Simulation summary

Crystal & Space group & System & Method & Work function Φ [eV] \\
\hline
TiFeIr$_2$ & Fm-3m & (110) face & r2SCAN meta-GGA & 4.68 \\
HfMo$_2$O$_6$ & P2$_1$/c & (100) face & r2SCAN meta-GGA & 3.39 \\
NiCu3 & Cmmm & (112) surface, no spin & RPBE & 4.59 \\
Pd$_3$Bi$_4$ & C2/m & (20-1) face & r2SCAN meta-GGA & 4.06 \\
Y$_2$AgSi$_3$ & P6/mmm & (30-31) face & r2SCAN meta-GGA & 3.62 \\
Ta$_3$AlN & Cmcm & (130) face & r2SCAN meta-GGA & 4.22 \\
NaTa$_2$N$_3$ & P-3m1 & (01-12) face & r2SCAN meta-GGA & 2.78 \\
Pt$_2$Zn & I4/mmm & (101) face & r2SCAN meta-GGA & 4.89 \\